* Zr₃MnAl₃Si₂ (P-62m, #189), (10-10) facet, film thickness 11.4 Å: PBEsol surface energy σ 1.80 J m⁻²
* Ge₃Si₂C (P3m1, #156), (11-20) facet, film thickness 7.4 Å: PBEsol avg. NN distance rNN 2.166 angstrom, distance between the top and bottom atomic planes of the slab 6.758 angstrom, shortest interatomic distance 1.895 angstrom
* Au₃Cu₄InSn₈ (P3m1, #156), V_{Sn}[0] center (site 4 of 8), 48-atom supercell, referenced to the pure elements: r²SCAN defect formation energy 1.42 eV
* Mo₃SnS₆Se₂ (P3m1, #156), As_{S} center (site 2 of 6), 1 in every 18 substituted: r²SCAN average DOS within approximately ±0.4 eV of the Fermi level 0.130 states/eV per atom